First-principles data

vdW-DF3-opt1 run on Pt2NiZr5 (space group P-4m2) (remark: doubtful: it includes the strain energy of another functional's geometry) finished: energy of mixing from Zr5Pt3 and Zr5Ni3 in the P-4m2 structure = -11.80 meV/atom
HSE06 hybrid DFT run on GaCoGe (space group F-43m), (110) surface plane, t_film = 7.9 Å finished: density of states within about 0.2 eV of the Fermi level = 0.452 states/eV per atom
mTASK run on Sc4C2SbP (space group P-6m2), neutral Sb-on-P antisite, 32-atom cell finished: density of states within about 0.4 eV of the Fermi level = 0.185 states/eV per atom
DFT (PBEsol) run on NiCo2Mo (space group I4/mmm), neutral Mo-on-Ni antisite defect (MoNi), 32-atom host supercell, chemical potentials taken from the elemental phases (remark: doubtful: the cells may differ in a second way, such as a distortion that only some of them made, so their differences needn't come from the stated change) finished: formation energy = 0.6 eV
rev-vdW-DF2 run on Ir3Mg2Sb (space group P-3m1), (10-10) surface plane, t_film = 11.5 Å finished: work function = 4.5 eV
SOGGA11 run on Hf3Cu4Si2 (space group P-62m), neutral Cu vacancy (9-fold site), 27-atom cell, from the pure elements (remark: doubtful: it includes the strain energy of another functional's geometry) finished: formation energy = 0.2 eV
HSE12s run on Sc2Te (space group C2/m), (100) surface plane, t_film = 22.5 Å finished: theoretical band gap = 0.0 eV
optB88-vdW run on AlPt2Mg (space group P4/mmm), (110) surface plane, t_film = 6.1 Å finished: theoretical band gap = 0.0 eV
DFT (PBEsol) run on RhAu8 (space group I4/mmm) finished: bulk modulus = 184 GPa
r2SCAN meta-GGA run on AlIr2NbSr (space group I-4m2) finished: lattice constant a = 4.258 Å, lattice constant c = 11.08 Å
HSE06 hybrid DFT run on Y4PtIn3 (space group P4/mmm), Pd substituting for Pt, 1 in 4 finished: substitution energy = 0.5 eV
DFT-LDA run on AlYCO (space group P6_3mc), (11-20) surface plane, t_film = 8.6 Å finished: ionization energy = 3.7 eV
BLYP run on AlZr3Se (space group Cmcm) (remark: doubtful: it includes the strain energy of another functional's geometry) finished: formation energy = -0.6 eV per atom
DFT-LDA run on InCdSbS (space group R3m), (11-20) surface plane, t_film = 8.8 Å finished: theoretical band gap = 1.1 eV
HSE06+D3(BJ) run on Pt5Se9Te (space group P3m1) finished: density of states within about 0.4 eV of the Fermi level = 0.179 states/eV per atom
r2SCAN+SOC run on CuSn4 (space group P4/nbm), (101) surface, 6.4 Å film finished: work function = 4.2 eV